r2SCAN+rVV10 run on polar o-phase (Pca21) ZrO2 (111) film with 5 layers of metal ions and vacuum on both sides, polar axis c, with 4 H2O taken up on each face per 46 Å² cell (remark: not checked against measurements) finished: parent bulk phase energy with the monoclinic (P21/c) bulk set to zero = 34.8 meV per cation
PBEsol on r2SCAN+rVV10 geometries run on freestanding Hf0.5Zr0.5O2 membrane with (101) faces and 3 cation layers, derived from the tetragonal P42/nmc polymorph, indexed on a 3.6 × 3.6 × 5.2 Å cell, Hf and Zr in alternate planes, with 4 × (O replaced by 2 F) on each face per 45 Å² cell (remark: not checked against measurements) finished: parent bulk phase energy with the monoclinic (P21/c) bulk set to zero = 106.6 meV per cation
r2SCAN+rVV10 run on a free-standing (111) film of 5 cation layers cut from cubic P-43m HfO2, with 1 HF taken up on each face per 44 Å² cell (remark: not checked against measurements) finished: parent bulk phase energy with the monoclinic (P21/c) bulk set to zero = 152.1 meV per cation